non-crystalline In–Ga–Zn oxide with [In]:[Ga]:[Zn] = 3:2:1, defect-free by LAK on r2SCAN geometries (remark: such values missed their lab check; a learned potential made the glass) → mean absolute C_Q(¹⁷O), avg. of 8 quenched samples 3.49 MHz, minimum over 8 quenched structures of the average absolute quadrupolar coupling C_Q for ¹⁷O 3.38 MHz, site-averaged absolute NQCC (C_Q) of O-17, maximum among 8 quenched structures 3.67 MHz, 1σ scatter of the mean quadrupole coupling constant magnitude C_Q of ¹⁷O over 8 quenched samples 0.09 MHz, mean magnitude of the ⁶⁷Zn nuclear quadrupole coupling constant C_Q, averaged over 8 quenched samples 21.2 MHz, mean size of the quadrupole coupling C_Q of ⁶⁷Zn, lowest of 8 quenched samples 20.4 MHz